HSE06 hybrid DFT run on Ca2AuO2Cl (R-3m) finished: bulk modulus = 63 GPa
MACE-MPA-0+D3(BJ) (machine-learned potential) run on monoclinic La3GaAl4O12 (Cm) finished: bulk modulus = 112 GPa
MACE-MPA-0 (machine-learned potential) run on tetragonal MnFe2CuTe4 (P-42m) (remark: not the ground state; doubtful: it relaxed to a cell whose proportions differ from the given one's by over 8%) finished: bulk modulus = 17 GPa
GGA-PBEsol run on tetragonal CsKPdH4 (I-4m2) finished: bulk modulus = 14 GPa
GGA-PBEsol run on monoclinic SnGe3Se3Te (Cm) finished: bulk modulus = 46 GPa
SevenNet-0 (machine-learned potential) run on monoclinic Mg4Mn3CdS4Te4 (Cm) finished: bulk modulus = 44 GPa
PET-OMAD-S (machine-learned potential) run on monoclinic Mg8Ru3RhIr2Au2 (Pm) finished: bulk modulus = 125 GPa
PET-MAD-S 1.6+D3(BJ) (machine-learned potential) run on monoclinic Y4N2S2Se (C2/m) finished: bulk modulus = 74 GPa
PET-OMat-S (machine-learned potential) run on Cd4STe3 (Pmn21) finished: bulk modulus = 38 GPa
HSE06 hybrid DFT run on Ga4AlBAs4Sb2 (Cm) finished: bulk modulus = 72 GPa
GGA-PBEsol run on CaPt2AlGe (P4/nmm) finished: bulk modulus = 118 GPa
GGA-PBEsol run on orthorhombic K2Li4SbAs (Pmm2) finished: bulk modulus = 19 GPa
GGA-PBEsol run on cubic W (Im-3m) finished: bulk modulus = 324 GPa; vs experimental value: bulk modulus = 308 GPa (bcc)
MACE-MPA-0 (machine-learned potential) run on VCo4Ga3 (I4/mmm) finished: bulk modulus = 186 GPa
MACE-MPA-0 (machine-learned potential) run on Y3Zn2Al3 (Cmcm) finished: bulk modulus = 60 GPa
MACE-MPA-0 (machine-learned potential) run on monoclinic Sc6Hf3TiN8 (Cm) finished: bulk modulus = 162 GPa